Simulation summary

Compound	Space group	System	Theory	Remark	ΔE_sub [eV]
GaAl5N5P	P3m1	mercury substitutional on aluminum (Hg_Al) (site 2 of 5), substituted fraction x = 1/15	PBEsol	doubtful: it includes the strain energy of another functional's geometry	4.06
TiPtS2Se2	P-3m1	bismuth substitutional on sulfur (Bi_S), substituted fraction x = 1/8	rev-vdW-DF2	-	1.94
K3Ta2NbO9	P4/mmm	F substituting for O (site 2 of 4), 1 in 36	PBEsol	-	-0.71
In4BAs2Sb3	Cm	Pb substituting for In (next to 4 Sb), 1 in 12	PBEsol	-	0.87
Si2N2O	Cmc21	Cl substituting for O, 1 in 6	LDA	-	6.69
ordered SnAs0.75P0.25	Pm-3m	sulfur substitutional on phosphorus (S_P), substituted fraction x = 1/4	PBEsol	doubtful: it includes the strain energy of another functional's geometry	-0.91
hafnium(III) nitride	F-43m	boron substitutional on nitrogen (B_N), substituted fraction x = 1/16	MACE-MPA-0 (machine-learned potential)	-	2.92
TaWS3Se	P3m1	antimony substitutional on tantalum (Sb_Ta), substituted fraction x = 1/4	MACE-MPA-0 (machine-learned potential)	doubtful: it includes the strain energy of another functional's geometry	4.43